Computed values

amorphous InGaZnO4 of low density (5.53 g/cm³), O atom (bonded to 3 In; 2.79 Å from the defect) at an O vacancy holding one H (charge +1; as H on metal; the missing O was bonded to 1 In, 1 Ga and 1 Zn; nearest metals Zn at 1.9 Å, In at 2.1 Å, Ga at 2.7 Å, Zn at 3.4 Å and Zn at 3.4 Å) | HSE06 on r2SCAN geometries (remark: such values missed their lab check; a learned potential made the glass; includes a lasting rearrangement of the glass) | quadrupole coupling C_Q of ¹⁷O: 3.40 MHz